According to ωB97M-V/SMD//B3LYP-D4, first intermediate, Si-N cleavage of Si(NH2)(OH)2-NHSiH3 (silicon nitride cluster) by H3PO4 + H3O⁺ in water (3 further explicit waters, etchant at 1 mol/L, its parts already together, associative path; at this point: adduct) has a Wiberg bond index of the Si–N bond to the leaving group of 0.79, a q_IAO(central Si) of 1.81 e and an IAO charge on the leaving N of -1.18 e.

According to r2SCAN-D4/SMD//B3LYP-D4 with 12 explicit outer waters, the ligand exchange [Sc(C2H5NO2)(OH)(H2O)4]²⁺ + C2H4NO2⁻ ⇄ [Sc(C2H4NO2)2(H2O)3]⁺ + 2 H2O in aqueous medium (ligand, in any protonation state: glycinate) (remark: the same calculation in ωB97M-V/SMD missed its lab check; the method's mean absolute error on like measurements is 2.9 log units) has a log stability constant (log₁₀ K) at 25 °C of 4.3.

According to RPBE//rev-vdW-DF2, the reaction CH3N(CH3)CH2CHN(CH3)CH3* → CH3N(CH3)CHCH2* + N(CH3)2* on Ni/Si-terminated NiSi(010) (axes b < a < c) (remark: not checked against measurements) has a Δ_rE for separately adsorbed species of -1.02 eV.

At the DFT (PBEsol) level, chemical (antisite) disorder in Zr4Al3 (P6/mmm, #191) (chemical long-range order 0.75 on a scale from 0 for random to 1 for ordered) shows a typical spacing from one aluminum atom to the closest other aluminum atom of 2.66 Å, a typical separation of Al from its nearest Zr neighbour of 2.89 Å and a typical spacing from one zirconium atom to the closest other zirconium atom of 2.91 Å.

According to HSE06 on r2SCAN+rVV10 geometries, a freestanding ZrO2 membrane with (011) faces and 8 cation layers, derived from the polar oIII polymorph (Pca2_1) (polar axis [001], NH occupying surface O sites at a coverage of 1 per 38 Å² on each face) (remark: not checked against measurements; it may have no barrier to the lower form; sensitive to the arrangement of H; only metastable; the k-mesh can miss a band edge) has an ionization energy at the positive polar face of 5.64 eV, an E_vac − E_VBM at the negative polar surface of 6.81 eV, an EA of the positively polarized surface of 1.57 eV, an EA of the negatively polarized surface of 2.74 eV and a calculated VBM–CBM gap (counting any surface states) of 4.07 eV.

At the rev-vdW-DF2 level, the band of the O-H stretch of weakly hydrogen-bonded OH bonded to Si (2 modes per cell) at the reacting site before the step O-HfCl3* + N2H4 → O-HfCl2(NHNH2)* + HCl (earlier: HfCl4 binds at O-H and loses Cl as HCl) on α-cristobalite SiO2(101) with 4.9 single silanols per nm² (1.6 nm² cell) (remark: such values missed their lab check in r2SCAN+rVV10) shows a harmonic vibrational frequency (intensity-weighted average) of 3644 cm-1.

According to HSE06 ΔSCF on r2SCAN+rVV10 geometries, a C atom (bonded to O and Mo, and to N of the surface; C-O 1.29 Å, C-Mo 2.20 Å, C-surface N 1.44 Å) of intact adsorbed Mo(CO)6 on pristine AlN(10-10) (θ = 1.08 nm⁻²) (remark: its lab check passed, but had no case like this; a bond of the surface opens; less sure, as electrons probably drifted into a level that the hole pulls down) has a BE(C 1s) relative to E_vac of the surface prior to adsorption (single-line experimental calibration) of 291.44 eV.

At the PBEsol on HSE06 geometries level, a substitutional scandium impurity at the hafnium site (ScHf) in m-HfO2 (charge +1, spin 1, about C1 symmetry, nucleus: O with 3 Hf at 2.04 to 2.21 Å, 2.64 Å from the atom with the most spin) (remark: a lower, rearranged state exists) shows a ¹⁷O Fermi contact term of -5.46 MHz, an anisotropic ¹⁷O hyperfine coupling constant b (A∥ = a + 2b) of -6.96 MHz, a ¹⁷O quadrupolar coupling constant C_Q of -1.59 MHz and an integrated spin magnetization in the atom's Voronoi volume of 0.107 electrons.

At the hybrid DFT (HSE06) level, a substitutional Cu impurity at the B site in cubic BN (charge +1, spin 3/2, about Td symmetry, nucleus: B with 4 N at 1.56 to 1.57 Å, 3.62 Å from the atom with the most spin, mean of 6 alike) shows a ¹¹B quadrupolar coupling constant C_Q of -0.09 MHz and an integrated spin magnetization in the atom's Voronoi volume of 0.000 electrons.

According to RPBE//rev-vdW-DF2, the reaction Ru(CH2CHCHCH2)(PhEt)* → Ru(PhEt)* + CH2CHCHCH2* on Ru(0001) precovered with 7.5 O per nm² (1.59 nm² cell, PhEt: ethylbenzene) (remark: the barrier may be far too high, as the path may not begin at the reactant's lowest pose; DFT didn't follow the whole path; the saddle is mainly another motion than the bond's breaking) has a TS energy vs. gas-phase reactant of 2.63 eV and a ΔE_a,app (covered − clean), with gas-phase reference states of 2.17 eV.

According to rev-vdW-DF2//r2SCAN+rVV10, the removal of one surface atom as AlF3(g) on hydroxylated α-Al2O3(1-102), with 4.1 terminal OH and 4.1 bridging OH per nm², after adsorbing 3.3 HF per nm² (periodic surface cell, 1.22 nm² in area) (remark: not checked against measurements; an upper bound; the starting surface has a lower form) has an energy required for removal at the least strongly held site found, any ligands being taken from the surface of 6.07 eV.

According to optB86b-vdW on r2SCAN geometries, manganese diffusing by the vacancy mechanism in MoSi2 (I4/mmm, #139) (substitutional on the Mo site, paired with V_Mo) (remark: not checked against measurements; an upper bound; a lower path may be missing; activation energies built on it missed their lab check) has an in-plane migration barrier, (001) plane of 5.87 eV and a highest transition-state energy among the impurity hops, referenced to the ground-state impurity–vacancy complex of 4.56 eV.

At the optB86b-vdW on r2SCAN geometries level, diffusion of interstitial titanium in Ni3Si (Pm-3m, #221) (remark: not checked against measurements) shows a migration barrier in all three dimensions of 1.34 eV, a transition-state solution energy of Ti, highest saddle, vs. elemental bulk Ti of 4.09 eV, a true interstitial energy above the ground-state configuration on a host lattice site of 1.26 eV and a migration barrier for purely interstitial diffusion, without occupying a host lattice site of 1.59 eV.

At the HISS level, H interstitial in an amorphous Sn-Zn mixed oxide (Sn:Zn = 1:1 by moles of metal) (averaged over samples) (remark: a learned potential made the glass; the activation energy is too high, to judge by measurements on In-Ga-Zn oxides) shows a long-range migration barrier from the lowest-energy site, charge state +1 of 1.38 eV.

According to r2SCAN ΔSCF on HSE06 geometries, a Si atom (bonded to 3 O at 1.62 to 1.67 Å and 1 Si at 2.48 Å; 1.4 Å from the defect's centre; 4.4 Å into the amorphous SiO2 from the interface) at an O vacancy (charge 0; 5.4 Å into the amorphous SiO2 from the interface) in a stack of SiO2-covered 4H-SiC(1-100) (remark: atoms' shifts narrowly missed their lab check; one small model of the interface; the frozen core made Si's shifts 12% too large in test molecules) has a Si 2p chemical shift relative to the same atom in the absence of the defect of -0.69 eV.

According to hybrid DFT (HSE06), a substitutional copper impurity at the silicon site (CuSi) in 3C-SiC (F-43m, #216) (3C polytype, charge +1, spin 1, about C3v symmetry, nucleus: Si with 4 C at 1.87 to 1.90 Å, 3.13 Å from the atom with the most spin, mean of 3 alike) (remark: the isotropic part lacks core polarization) has an A_iso(²⁹Si) of -2.97 MHz and an axial spin-dipolar term b of the ²⁹Si A-tensor (A∥ = a_iso + 2b) of -0.44 MHz.